{"compound": "LaNi2GeAs", "space_group": "P4/nmm, no. 129", "method": "DFT (r2SCAN)", "ΔSC [meV]": 0.071, "relative spread of SC gap values [%]": 160, "London length λL [nm]": 54, "coherence length ξ [nm]": 1000, "phonon-enhanced Sommerfeld coefficient [mJ/(K² mol of formula units)]": 8.1, "density of states at the Fermi level for both spins [per eV per atom]": 0.48}